Simulation summary

According to r2SCAN with HSE06 band edges, a vacant Cd site in ordered Cd0.25Zn0.75S in P-43m (in the growth that favours it most) (remark: further charges may be stable) has an E_f(q = +4, E_F = E_VBM) of 1.30 eV, an E_f(q = +3, E_F = E_VBM) of 1.18 eV, an E_f(q = +2, E_F = E_VBM) of 1.21 eV, an E_f(q = 0, E_F = E_VBM) of 2.40 eV, an E_f(q = -1, E_F = E_VBM) of 3.15 eV and an E_f(q = -2, E_F = E_VBM) of 4.44 eV.

According to HSE06, Ba on Hf's site next to S on O's site in monoclinic HfO2 in P21/c has an association energy (Ba_Hf′′ + S_O•• ⇌ (Ba_Hf–S_O)×, energy cost of separating the pair) of 2.12 eV and an association energy (Ba_Hf′′ + S_O× ⇌ (Ba_Hf–S_O)′′, energy cost of separating the pair) of 0.66 eV.

According to r2SCAN+rVV10, the cubic antiperovskite Ba3OSn(1 1 1) surface (terminated by O over Ba3Sn) has a vacuum work function of 2.9 eV.

According to r2SCAN+rVV10 with HSE06 band edges, an O substitutional on Te in zinc telluride in P6_3mc (site 2b at 1/3 2/3 0.84, in the growth that favours it most) has a formation energy with the Fermi level at midgap of 1.61 eV.